First-principles data

Compound	Space group	Theory	Remark	Result
LaNi2Ga	#166	DFT (PBEsol)	-	second-order elastic constant C13 58.84 GPa; second-order elastic constant C33 127.8 GPa; second-order elastic constant C44 21.39 GPa; Poisson's ratio (Voigt–Reuss–Hill average) 0.335; longitudinal sound speed in the polycrystalline material 4.260 km s⁻¹; transverse acoustic velocity vT in polycrystalline form 2.122 km s⁻¹
BaSrPtGe	#160	DFT (PBEsol)	-	second-order elastic constant C13 5.93 GPa; second-order elastic constant C33 20.95 GPa; second-order elastic constant C44 2.52 GPa; Poisson's ratio (Voigt–Reuss–Hill average) 0.321
RhNi4	I4/mmm	DFT (PBEsol)	-	second-order elastic constant C13 191.1 GPa; second-order elastic constant C33 305.2 GPa; second-order elastic constant C44 157.1 GPa; maximum local spin moment 0.678 μ_B; Poisson's ratio (Voigt–Reuss–Hill average) 0.294; longitudinal sound speed in the polycrystalline material 6.189 km s⁻¹
MnPd4	I4/m	DFT (PBEsol)	not the ground state	second-order elastic constant C13 161.8 GPa; second-order elastic constant C33 215.5 GPa; second-order elastic constant C44 93.08 GPa; maximum local spin moment 3.983 μ_B; Poisson's ratio (Voigt–Reuss–Hill average) 0.355; longitudinal sound speed in the polycrystalline material 4.845 km s⁻¹
MnCo5Zn2	I4/mmm	DFT (PBEsol)	-	second-order elastic constant C13 174.2 GPa; second-order elastic constant C33 223.8 GPa; second-order elastic constant C44 135.6 GPa; maximum local spin moment 2.502 μ_B; Poisson's ratio (Voigt–Reuss–Hill average) 0.330; longitudinal sound speed in the polycrystalline material 5.676 km s⁻¹
Na4InBr5	#87	DFT (PBEsol)	-	second-order elastic constant C13 9.04 GPa; second-order elastic constant C33 44.47 GPa; second-order elastic constant C44 6.51 GPa; Poisson's ratio (Voigt–Reuss–Hill average) 0.296; longitudinal sound speed in the polycrystalline material 3.090 km s⁻¹; transverse acoustic velocity vT in polycrystalline form 1.663 km s⁻¹
SrMgSe2	#166	PBEsol+D3	-	second-order elastic constant C13 36.28 GPa; second-order elastic constant C33 99.30 GPa; second-order elastic constant C44 39.75 GPa; Poisson's ratio (Voigt–Reuss–Hill average) 0.250; longitudinal sound speed in the polycrystalline material 4.723 km s⁻¹; transverse acoustic velocity vT in polycrystalline form 2.728 km s⁻¹
NbMnAs	P-62m	DFT (PBEsol)	not the ground state	second-order elastic constant C13 176.7 GPa; second-order elastic constant C33 293.9 GPa; second-order elastic constant C44 127.0 GPa; maximum local spin moment 1.408 μ_B; Poisson's ratio (Voigt–Reuss–Hill average) 0.310; longitudinal sound speed in the polycrystalline material 6.152 km s⁻¹
CuAl2AsSe2	I-4m2	DFT (PBEsol)	-	second-order elastic constant C13 58.35 GPa; second-order elastic constant C33 99.45 GPa; second-order elastic constant C44 41.04 GPa; Poisson's ratio (Voigt–Reuss–Hill average) 0.310; longitudinal sound speed in the polycrystalline material 5.089 km s⁻¹; transverse acoustic velocity vT in polycrystalline form 2.671 km s⁻¹
BiInF6	R-3	DFT (PBEsol)	-	second-order elastic constant C13 8.40 GPa; second-order elastic constant C33 35.13 GPa; second-order elastic constant C44 20.21 GPa; longitudinal sound speed in the polycrystalline material 2.252 km s⁻¹; transverse acoustic velocity vT in polycrystalline form 1.605 km s⁻¹; θD^el 195.9 K
BaRhZn2	#160	r2SCAN meta-GGA	-	second-order elastic constant C13 24.92 GPa; second-order elastic constant C33 85.32 GPa; second-order elastic constant C44 9.96 GPa; Poisson's ratio (Voigt–Reuss–Hill average) 0.354; longitudinal sound speed in the polycrystalline material 3.531 km s⁻¹; transverse acoustic velocity vT in polycrystalline form 1.678 km s⁻¹
Ca2PdIn	#123	DFT (PBEsol)	-	second-order elastic constant C13 42.44 GPa; second-order elastic constant C33 54.04 GPa; second-order elastic constant C44 30.16 GPa; Poisson's ratio (Voigt–Reuss–Hill average) 0.306; longitudinal sound speed in the polycrystalline material 3.834 km s⁻¹; transverse acoustic velocity vT in polycrystalline form 2.026 km s⁻¹
IrCo2Ni	P4/mmm	DFT (PBEsol)	-	second-order elastic constant C13 184.6 GPa; second-order elastic constant C33 350.7 GPa; second-order elastic constant C44 171.3 GPa; maximum local spin moment 1.552 μ_B; Poisson's ratio (Voigt–Reuss–Hill average) 0.270
hafnium germanate	#141	DFT (PBEsol)	-	second-order elastic constant C13 143.2 GPa; second-order elastic constant C33 457.2 GPa; second-order elastic constant C44 90.34 GPa; Poisson's ratio (Voigt–Reuss–Hill average) 0.315; longitudinal sound speed in the polycrystalline material 6.646 km s⁻¹; transverse acoustic velocity vT in polycrystalline form 3.453 km s⁻¹
Rh4Ni3Ge	#139	DFT (PBEsol)	-	second-order elastic constant C13 227.3 GPa; second-order elastic constant C33 288.9 GPa; second-order elastic constant C44 150.1 GPa; maximum local spin moment 0.433 μ_B; Poisson's ratio (Voigt–Reuss–Hill average) 0.338; longitudinal sound speed in the polycrystalline material 5.729 km s⁻¹
MnCo4Ga5	#123	DFT (PBEsol)	-	second-order elastic constant C13 157.4 GPa; second-order elastic constant C33 204.5 GPa; second-order elastic constant C44 120.6 GPa; maximum local spin moment 2.378 μ_B; Poisson's ratio (Voigt–Reuss–Hill average) 0.306; longitudinal sound speed in the polycrystalline material 5.651 km s⁻¹
Bi2SbTe	#166	DFT (PBEsol)	-	second-order elastic constant C13 50.31 GPa; second-order elastic constant C33 54.89 GPa; second-order elastic constant C44 37.84 GPa; Poisson's ratio (Voigt–Reuss–Hill average) 0.362; longitudinal sound speed in the polycrystalline material 2.986 km s⁻¹; transverse acoustic velocity vT in polycrystalline form 1.390 km s⁻¹
Cd3Zn2S3Te2	#119	DFT (PBEsol)	-	second-order elastic constant C13 48.19 GPa; second-order elastic constant C33 72.53 GPa; second-order elastic constant C44 25.77 GPa; Poisson's ratio (Voigt–Reuss–Hill average) 0.344; longitudinal sound speed in the polycrystalline material 3.956 km s⁻¹; transverse acoustic velocity vT in polycrystalline form 1.927 km s⁻¹
Ti2WCu	P4/mmm	DFT (PBEsol)	-	second-order elastic constant C13 116.3 GPa; second-order elastic constant C33 220.7 GPa; second-order elastic constant C44 65.99 GPa; Poisson's ratio (Voigt–Reuss–Hill average) 0.338; longitudinal sound speed in the polycrystalline material 5.038 km s⁻¹; transverse acoustic velocity vT in polycrystalline form 2.494 km s⁻¹
Zr2NbIn	P4/mmm	DFT (PBEsol)	-	second-order elastic constant C13 92.02 GPa; second-order elastic constant C33 141.4 GPa; second-order elastic constant C44 59.16 GPa; Poisson's ratio (Voigt–Reuss–Hill average) 0.325; longitudinal sound speed in the polycrystalline material 4.729 km s⁻¹; transverse acoustic velocity vT in polycrystalline form 2.409 km s⁻¹
HgSbAs	#160	DFT (PBEsol)	-	second-order elastic constant C13 16.46 GPa; second-order elastic constant C33 33.22 GPa; second-order elastic constant C44 12.03 GPa; Poisson's ratio (Voigt–Reuss–Hill average) 0.297; longitudinal sound speed in the polycrystalline material 2.341 km s⁻¹; transverse acoustic velocity vT in polycrystalline form 1.258 km s⁻¹
YIr2O6	#162	DFT (PBEsol)	not the ground state	second-order elastic constant C13 132.7 GPa; second-order elastic constant C33 161.5 GPa; second-order elastic constant C44 76.12 GPa; maximum local spin moment 0.694 μ_B; Poisson's ratio (Voigt–Reuss–Hill average) 0.361; longitudinal sound speed in the polycrystalline material 5.175 km s⁻¹
ZrTiPt2Si2	#160	DFT (PBEsol)	-	second-order elastic constant C13 116.9 GPa; second-order elastic constant C33 281.9 GPa; second-order elastic constant C44 62.14 GPa; Poisson's ratio (Voigt–Reuss–Hill average) 0.322; longitudinal sound speed in the polycrystalline material 5.374 km s⁻¹; transverse acoustic velocity vT in polycrystalline form 2.753 km s⁻¹
V6Fe7	#166	DFT (PBEsol)	doubtful	second-order elastic constant C13 142.8 GPa; second-order elastic constant C33 380.7 GPa; second-order elastic constant C44 98.08 GPa; maximum local spin moment 0.882 μ_B; Poisson's ratio (Voigt–Reuss–Hill average) 0.290; longitudinal sound speed in the polycrystalline material 7.165 km s⁻¹